{"compound": "rhodium orthovanadate", "space_group": "P21, No. 4", "method": "r2SCAN+rVV10", "magnetic moment [μB per atom]": 0.00}
{"compound": "Sr3Ti2Nb4O11", "space_group": "P4/mmm", "method": "r²SCAN", "magnetic moment [μB per atom]": 0.07}
{"compound": "Ba2NiNbO6", "space_group": "R-3m", "method": "r2SCAN+U", "magnetic moment [μB per atom]": 0.00}
{"compound": "Mn2PbCaO6", "space_group": "Pmn21, No. 31", "method": "r2SCAN+U", "magnetic moment [μB per atom]": 0.61}